DFT results

Crystal & System & Functional & Remark & Result \\
\hline
the B20 CoSi(001) / 4 atomic planes of hcp Ru(0001) / B20 CoSi(001) junction & listed from the bottom up, matched at 5:15:5 surface cells, strained by up to 1.7%, each crystal's close-packed rows turned from the last one's by 3° then 3° & RPBE & the same calculation in r2SCAN missed its lab check; an idealized interface & work of adhesion (between the lower CoSi and the Ru) 3.05 J/m² \\
fcc Rh(111) / Ti-terminated C49 TiSi2(010) junction & bottom layer named first, 12:6 surface-cell coincidence, residual strain ≤ 1.8%, close-packed rows at 14° to those of the preceding crystal & RPBE & the same calculation in r2SCAN missed its lab check; an idealized interface & work of adhesion between bottom Rh and top TiSi₂ 3.55 J m⁻² \\
hcp Ru(0001) / 3 atomic planes of N-terminated rock-salt TiN(111) / hcp Ru(0001) junction & bottom/middle/top, surface cell ratio 9:7:9, ε_max = 1.6%, in-plane rotation of close-packed rows between adjacent crystals 19° (lower interface), 19° (upper interface) & DFT (PBEsol) & the same calculation in r2SCAN missed its lab check; an idealized interface & work of adhesion per unit area between the lower ruthenium crystal and TiN 3.55 J m⁻² \\
L12 Al3Sc(111) / 4 atomic planes of Mo2N (fcc metal with ordered N in half of its octahedral holes)(001) / L12 Al3Sc(111) junction & listed from the bottom up, matched at 3:5:3 surface cells, strained by up to 2.6%, close-packed rows parallel, the two leads twinned & DFT (PBEsol) & the same calculation in r2SCAN missed its lab check; an idealized interface & W_adh of the upper Al₃Sc on Mo₂N 2.71 J m⁻² \\
MoSi₂/TaN/MoSi₂ heterostructure with C11b (110) leads and a rocksalt (111) spacer that is N-terminated and 7 atomic planes thick & bottom/middle/top, surface cell ratio 3:7:3, ε_max = 3.3%, in-plane rotation of close-packed rows between adjacent crystals 19° (lower interface), 19° (upper interface) & RPBE & the same calculation in r2SCAN missed its lab check; an idealized interface; a layer is distorted or partly rebuilt; counted to the lower form of the bare face & interfacial work of adhesion between the TaN and the underlying MoSi₂ 1.45 J m⁻²; W_adh of the upper MoSi₂ on TaN 1.24 J m⁻² \\